Computed values

Crystal & Case & Functional & Remark & Result \\
\hline
the reaction Si2H6* → SiH3SiH2* + H* on Mo(321) precovered with 6.3 I per nm² & 1.11 nm² cell & harmonic transition-state theory on rev-vdW-DF2 & this method missed its lab check on clean surfaces' barriers; the layer rearranges into a higher form than its reference, and a lower one may exist; an adsorbate has partly split; an adsorbed state may be short-lived; it may split as it lands; the saddle is mainly another motion than the bond's breaking & decadic logarithm of the forward rate coefficient in s⁻¹ at 200 °C 12.1; decadic logarithm of the forward rate coefficient in s⁻¹ at 300 °C 12.3; decadic logarithm of the forward rate coefficient in s⁻¹ at 400 °C 12.4 \\
reaction AlH3(N(CH3)3)* → AlH3* + N(CH3)3* on Ru(0001) precovered with 3.1 Me-amd per nm² & 1.59 nm² cell, Me-amd: N,N'-dimethylacetamidinate & harmonic transition-state theory on RPBE//rev-vdW-DF2 & the barrier may be too high, as the path starts above the reactants' lowest state; may be too fast, as any rise to the separated fragments isn't counted; the reactant is unbound in this method, so this means little & decadic logarithm of the forward rate coefficient in s⁻¹ at 200 °C 5.4; decadic logarithm of the forward rate coefficient in s⁻¹ at 300 °C 6.8; decadic logarithm of the forward rate coefficient in s⁻¹ at 400 °C 7.8 \\
the reaction SiH3N(CH3)2* → SiH2N(CH3)2* + H* on Si-terminated tetragonal MoSi2(112) precovered with 19.4 Mo per nm² & 1.24 nm² cell & harmonic transition-state theory on r²SCAN+rVV10//rev-vdW-DF2 & the same calculation in rev-vdW-DF2 missed its lab check on clean surfaces' barriers; the surface itself rearranges; the layer rearranges into a lower form than its reference; an adsorbed state may be short-lived; it may split as it lands; the barrier may be far too high, as the top wasn't joined to the reactant; no saddle, as the path falls straight to the products; may be too fast, as any rise to the separated fragments isn't counted; further bonds break past the saddle & decadic logarithm of the forward rate coefficient in s⁻¹ at 200 °C 9.8; decadic logarithm of the forward rate coefficient in s⁻¹ at 300 °C 10.4; decadic logarithm of the forward rate coefficient in s⁻¹ at 400 °C 10.8 \\
surface reaction Mo(NH3)(PF3)2(ads) → Mo(NH3)(PF3)(ads) + PF3(ads) on Mo/N-terminated β-Mo2N(001) & - & harmonic transition-state theory on RPBE//rev-vdW-DF2 & the path may rise further; only an estimate, as no saddle converged; further bonds break past the saddle & decadic logarithm of the forward rate coefficient in s⁻¹ at 200 °C 12.2; decadic logarithm of the forward rate coefficient in s⁻¹ at 300 °C 12.3; decadic logarithm of the forward rate coefficient in s⁻¹ at 400 °C 12.3; log10 of the reverse rate constant in s⁻¹ at 300 °C, per site at unit coverages 12.7 \\
SiH2Cl2* → SiH2Cl* + Cl* step on Si-terminated Mo3Si(110) at a N(CH3)2 precoverage of 3.7 nm⁻² & surface cell area 1.35 nm² & harmonic transition-state theory on r²SCAN+rVV10//rev-vdW-DF2 & the same calculation in rev-vdW-DF2 missed its lab check on clean surfaces' barriers; the layer rearranges into a higher form than its reference, and a lower one may exist; the search may have missed a lower arrangement of the layer & decadic logarithm of the forward rate coefficient in s⁻¹ at 200 °C 8.6; decadic logarithm of the forward rate coefficient in s⁻¹ at 300 °C 9.3; decadic logarithm of the forward rate coefficient in s⁻¹ at 400 °C 9.8; log10 of the reverse rate constant in s⁻¹ at 300 °C, per site at unit coverages 10.3; log10 of the probability of reaction per impinging gas molecule at 300 °C, provided the layer does not block it 0.0 \\
reaction AlH(iPr-amd)* → AlH* + iPr-amd* on Al-terminated NiAl(100) & iPr-amd: N,N'-diisopropylacetamidinate & harmonic transition-state theory on optB88-vdW//rev-vdW-DF2 & the same calculation in rev-vdW-DF2 missed its lab check on barriers; the barrier may be too low, as DFT didn't follow the whole path & decadic logarithm of the forward rate coefficient in s⁻¹ at 200 °C 4.3; decadic logarithm of the forward rate coefficient in s⁻¹ at 300 °C 6.0; decadic logarithm of the forward rate coefficient in s⁻¹ at 400 °C 7.2; log10 of the reverse rate constant in s⁻¹ at 300 °C, per site at unit coverages 1.9 \\
splitting of surface-bound N2O into surface-bound N2 and O on the iridium (111) surface already carrying 1.9 cyclopentadienyl ligands per square nanometer & surface cell area 1.61 nm² & harmonic transition-state theory on RPBE//rev-vdW-DF2 & the layer rearranges into a lower form than its reference; the layer has a lower arrangement that the search missed; counts from the reactant's rearranged layer; the top may be too high, as its layer is in a higher form than the reactant's; the reactant is unbound in this method, so this means little & decadic logarithm of the forward rate coefficient in s⁻¹ at 200 °C 13.0; decadic logarithm of the forward rate coefficient in s⁻¹ at 300 °C 13.1; decadic logarithm of the forward rate coefficient in s⁻¹ at 400 °C 13.1 \\
reaction Rh(hfac)(CO)2* → Rh(CO)2* + hfac* on Rh(111) precovered with 2.5 I per nm² & 1.57 nm² cell, hfac: hexafluoroacetylacetonate & harmonic transition-state theory on r²SCAN+rVV10//rev-vdW-DF2 & the same calculation in rev-vdW-DF2 missed its lab check on clean surfaces' barriers; the barrier may be too high, as the path starts above the reactants' lowest state; the slab's lower magnetic state isn't used & decadic logarithm of the forward rate coefficient in s⁻¹ at 200 °C 1.3; decadic logarithm of the forward rate coefficient in s⁻¹ at 300 °C 3.5; decadic logarithm of the forward rate coefficient in s⁻¹ at 400 °C 5.0; log10 of the probability of reaction per impinging gas molecule at 300 °C, provided the layer does not block it 0.0 \\
CH2C(C)O* → CH2CC* + O* on η2-CuAl(001) (Al/Cu-terminated, axis convention b < c < a) & - & harmonic transition-state theory on r²SCAN+rVV10//rev-vdW-DF2 & the same calculation in rev-vdW-DF2 missed its lab check on barriers; the surface itself rearranges & decadic logarithm of the forward rate coefficient in s⁻¹ at 200 °C -1.2; decadic logarithm of the forward rate coefficient in s⁻¹ at 300 °C 1.4; decadic logarithm of the forward rate coefficient in s⁻¹ at 400 °C 3.2; log10 of the reverse rate constant in s⁻¹ at 300 °C, per site at unit coverages 1.7 \\
the reaction Ni(CH2CHCH2)(Cp)* → Ni(Cp)* + CH2CHCH2* on Ni/Si-terminated NiSi(111) precovered with 3.5 CH3 per nm² & 1.16 nm² cell & harmonic transition-state theory on RPBE//rev-vdW-DF2 & the layer rearranges into a higher form than its reference, and a lower one may exist; DFT didn't follow the whole path; may be too fast, as any rise to the separated fragments isn't counted; the reactant is unbound in this method, so this means little & decadic logarithm of the forward rate coefficient in s⁻¹ at 200 °C 7.8; decadic logarithm of the forward rate coefficient in s⁻¹ at 300 °C 8.8; decadic logarithm of the forward rate coefficient in s⁻¹ at 400 °C 9.5 \\
reaction Co(Me-amd)2* → Co(Me-amd)* + Me-amd* on Si-terminated CoSi2(111) precovered with 5.4 CH3 per nm² & 1.49 nm² cell, Me-amd: N,N'-dimethylacetamidinate & harmonic transition-state theory on r²SCAN+rVV10//rev-vdW-DF2 & the same calculation in rev-vdW-DF2 missed its lab check on clean surfaces' barriers; the surface itself rearranges; an adsorbed state may be short-lived; the barrier may be far too high, as the path may not begin at the reactant's lowest pose; the barrier may be far too high, as the top wasn't joined to the reactant; no saddle, as the path falls straight to the products; may be too fast, as any rise to the separated fragments isn't counted; may be bound too weakly, as this method favours another spin & decadic logarithm of the forward rate coefficient in s⁻¹ at 200 °C 8.6; decadic logarithm of the forward rate coefficient in s⁻¹ at 300 °C 9.4; decadic logarithm of the forward rate coefficient in s⁻¹ at 400 °C 9.9 \\
reaction SiH3CH3* → CH3* + SiH3* on Co/Si-terminated CoSi(100) precovered with 1.9 (Cp) per nm² & surface cell area 1.56 nm² & harmonic transition-state theory on RPBE//rev-vdW-DF2 & it may split as it lands & decadic logarithm of the forward rate coefficient in s⁻¹ at 200 °C -1.5; decadic logarithm of the forward rate coefficient in s⁻¹ at 300 °C 0.8; decadic logarithm of the forward rate coefficient in s⁻¹ at 400 °C 2.5 \\
SiH3Cl* → SiH2Cl* + H* step on Si-terminated NbSi2(10-12) at a N(CH3)2 precoverage of 3.9 nm⁻² & surface cell area 1.53 nm² & harmonic transition-state theory on r²SCAN+rVV10//rev-vdW-DF2 & the same calculation in rev-vdW-DF2 missed its lab check on clean surfaces' barriers; an adsorbed state may be short-lived; the layer rearranges into a higher form than its reference, and a lower one may exist & decadic logarithm of the forward rate coefficient in s⁻¹ at 200 °C 10.1; decadic logarithm of the forward rate coefficient in s⁻¹ at 300 °C 10.2; decadic logarithm of the forward rate coefficient in s⁻¹ at 400 °C 10.3 \\
HI* → H* + I* on Si/Ti-terminated Ti5Si3(0001) & - & harmonic transition-state theory on r²SCAN+rVV10//rev-vdW-DF2 & the same calculation in rev-vdW-DF2 missed its lab check on barriers; run without spin, with rev-vdW-DF2's change with spin added; the program warned about an electronic state; the saddle is mainly another motion than the bond's breaking & decadic logarithm of the forward rate coefficient in s⁻¹ at 200 °C 12.0; decadic logarithm of the forward rate coefficient in s⁻¹ at 300 °C 12.1; decadic logarithm of the forward rate coefficient in s⁻¹ at 400 °C 12.2; log10 of the reverse rate constant in s⁻¹ at 300 °C, per site at unit coverages -19.1; log10 of the reaction probability per gas-surface collision at 300 °C 0.0 \\
surface reaction cyclo[CH2CH2CH2CH2CH](ads) → cyclo[CH2CH2CH2CHCH](ads) + H(ads) on Pt(111) & - & harmonic transition-state theory on r²SCAN+rVV10//rev-vdW-DF2 & the same calculation in rev-vdW-DF2 missed its lab check on barriers & decadic logarithm of the forward rate coefficient in s⁻¹ at 200 °C 9.2; decadic logarithm of the forward rate coefficient in s⁻¹ at 300 °C 9.8; decadic logarithm of the forward rate coefficient in s⁻¹ at 400 °C 10.3; log10 of the reverse rate constant in s⁻¹ at 300 °C, per site at unit coverages 4.2 \\
AlCl3* → AlCl2* + Cl* step on Al-terminated Al3Ti(110) at a CH3CH(CH3)O precoverage of 3.6 nm⁻² & surface cell area 1.4 nm² & harmonic transition-state theory on RPBE//rev-vdW-DF2 & the layer rearranges into a higher form than its reference, and a lower one may exist; an adsorbed state may be short-lived; no saddle was found on the path; may be too fast, as any rise to the separated fragments isn't counted; the reactant is unbound in this method, so this means little & decadic logarithm of the forward rate coefficient in s⁻¹ at 200 °C 13.0; decadic logarithm of the forward rate coefficient in s⁻¹ at 300 °C 13.1; decadic logarithm of the forward rate coefficient in s⁻¹ at 400 °C 13.1 \\